Calculated properties

Q: What does LDA give for Ba2SnGeO6 in P21 (remark: doubtful: it includes the strain energy of another functional's geometry)?
A: The formation energy is -2.50 eV per atom.

Task: estimate the HSE06 result for Ba2H2O2ClBr in P3m1.
Answer: formation energy -2.19 eV per atom

Q: What does OFR2 give for PtAl4Si in R-3m?
A: The formation energy is -0.46 eV per atom.

Task: estimate the PBEsol result for CdPtAgAu5 in Immm.
Answer: formation energy -0.07 eV per atom

Q: What does r²SCAN+D3(BJ)-ATM give for Zn2ScIn3O8 in R-3m?
A: The formation energy is -2.12 eV per atom.

Q: What does MACE-MPA-0 (machine-learned potential) give for BaNb2O6 in C2/m?
A: The formation energy is -2.92 eV per atom.

Task: estimate the r2SCAN result for Li2H6SO3 in Amm2 (remark: doubtful: it includes the strain energy of another functional's geometry).
Answer: formation energy -1.14 eV per atom

Task: estimate the PBEsol result for Mg2SnHg3Se3Te3 in Cm.
Answer: formation energy -0.45 eV per atom

Task: estimate the HSE06 result for Au2AgNiIn2 in P-4m2.
Answer: formation energy 0.03 eV per atom

Task: estimate the rev-vdW-DF2 result for h-BN in P63/mmc (started as P63/mmc).
Answer: formation energy -1.35 eV per atom
As measured, it has a formation enthalpy of -60.2 kcal/mol (hexagonal, 298 K, fluorine combustion calorimetry).

Q: What does HSE06 give for Pb3MgSeTe3 in Amm2?
A: The formation energy is -0.61 eV per atom.

Q: What does MS1 give for Ca3MoO6 in R-3 (remark: doubtful: it includes the strain energy of another functional's geometry)?
A: The formation energy is -2.80 eV per atom.

Task: estimate the r²SCAN+D3(BJ) result for YLu3B4 in Cm.
Answer: formation energy -0.48 eV per atom

Q: What does MS1 give for Nb2Tl in I4/mmm?
A: The formation energy is 0.13 eV per atom.

Q: What does LDA give for CaVMnP2 in I-4m2 (remark: doubtful: it includes the strain energy of another functional's geometry)?
A: The formation energy is -0.85 eV per atom.

Task: estimate the MACE-MPA-0 (machine-learned potential) result for NbVW2 in Fm-3m.
Answer: formation energy -0.02 eV per atom

Q: What does r2SCAN give for Ag2CdGeSeTe3 in Cm?
A: The formation energy is -0.24 eV per atom.

Q: What does HSE06 give for Sr2HFCl2 in P-4m2?
A: The formation energy is -2.53 eV per atom.

Task: estimate the r2SCAN result for Ta4Nb3 in P6/mmm.
Answer: formation energy 0.14 eV per atom

Q: What does TM give for Sc2HfPt2 in P-3m1?
A: The formation energy is -0.83 eV per atom.

Q: What does TPSS give for KNaLiP in R3m (remark: doubtful: it includes the strain energy of another functional's geometry)?
A: The formation energy is -0.43 eV per atom.

Task: estimate the PBEsol result for KRb3Ge2As4 in Cm.
Answer: formation energy -0.39 eV per atom

Q: What does r²SCAN+SOC give for BaCaAu2Zn2 in P-3m1?
A: The formation energy is -0.64 eV per atom.

Q: What does LDA give for LiAgTeBr6 in R3?
A: The formation energy is -1.10 eV per atom.